Computed values

1. H interstitial adjacent to the In-terminated InAs(001)/HfO2 interface, 4.7 Å into the amorphous HfO2 from interface 2, the lower cation-terminated (001) face of InAs against HfO2, bonded to 1 O at charge +1, bonded to 2 Hf at charge -1: HISS (remark: one site in one model; one charge is only metastable; the same calculation in HSE06 missed its lab check) (+1/0) charge transition level above the VBM of InAs 3.07 eV, (+1/-1) charge transition level above the VBM of InAs 1.35 eV, (0/-1) charge transition level above the VBM of InAs -0.38 eV